Computed values

1. Mo(NH)Br₂* → MoBr₂* + NH* on the Mo/N-terminated β-Mo₂N(001) surface: optB88-vdW//rev-vdW-DF2 (remark: the same calculation in rev-vdW-DF2 missed its lab check; the saddle has no imaginary mode on a rigid slab) Ea from the adsorbed reactant 0.71 eV
2. CH₃CH₂OH* → CH₂CH₂OH* + H* on Mo(110) already carrying 10.7 × 10¹⁴ F adatoms/cm², supercell area of 1.12 nm²: optB88-vdW//rev-vdW-DF2 (remark: the same calculation in rev-vdW-DF2 missed its lab check on clean surfaces' barriers; the layer has a lower arrangement that the search missed; the layer rearranges into a higher form than its reference, and a lower one may exist) Ea from the adsorbed reactant 1.05 eV, activation energy of the reverse reaction from the separately adsorbed products 1.00 eV, change in transition-state energy from the clean surface, with both energies relative to the gas -0.07 eV
3. dissociation step *SiF₃N(CH₃)₂ → *N(CH₃)₂ + *SiF₃ on the (111) facet of NiSi terminated by both Ni and Si: rev-vdW-DF2 (remark: this method missed its lab check) Ea from the adsorbed reactant 0.17 eV, apparent activation energy relative to the gas-phase reactant -0.50 eV
4. the reaction SiClOCH(CH2N(CH3)2)(CH3)* → SiOCH(CH2N(CH3)2)(CH3)* + Cl* on Si-terminated NiSi2(111): RPBE//rev-vdW-DF2 Ea from the adsorbed reactant 0.18 eV
5. reaction cyclo[CH(Si)CHCHCHCH]* → (Cp)* + Si* on Si/Ti-terminated C54-TiSi2(131) (axes a < b < c): RPBE//rev-vdW-DF2 (remark: the saddle is mainly another motion than the bond's breaking) Ea from the adsorbed reactant 0.20 eV
6. BC* → B* + C* on the Ru(0001) surface: RPBE//rev-vdW-DF2 Ea from the adsorbed reactant 0.93 eV
7. the reaction Ti(NH3)Br2* → Ti(NH3)Br* + Br* on N/Ti-terminated TiN(100): RPBE//rev-vdW-DF2 (remark: the top lies below the separated reactants or products) Ea from the adsorbed reactant 0.79 eV
8. formation of Ta(HBr)NBr₂* from Ta(NH)Br₃* on the N-terminated (101̄1) facet of ε-phase TaN: rev-vdW-DF2 (remark: this method missed its lab check; only an estimate, as no saddle converged) Ea from the adsorbed reactant 2.24 eV
9. *SiHCH₃ → *SiCH₃ + *H over Co(0001): r2SCAN+rVV10//rev-vdW-DF2 (remark: the same calculation in rev-vdW-DF2 missed its lab check) Ea from the adsorbed reactant 0.00 eV
10. the reaction CHCHCHO* → CHCHCO* + H* on Cu(111): r2SCAN+rVV10//rev-vdW-DF2 (remark: the same calculation in rev-vdW-DF2 missed its lab check) Ea from the adsorbed reactant 0.85 eV
11. breakdown of CHCHCHCHC already adsorbed on rhodium (111) into CHCHCHC* and CH*: RPBE//rev-vdW-DF2 Ea from the adsorbed reactant 1.09 eV
12. H loss from SiH₂Cl* to give SiHCl* and H* on the Si-terminated (210) facet of TiSi (axis convention b < c < a): r2SCAN+rVV10//rev-vdW-DF2 (remark: the same calculation in rev-vdW-DF2 missed its lab check) Ea from the adsorbed reactant 0.31 eV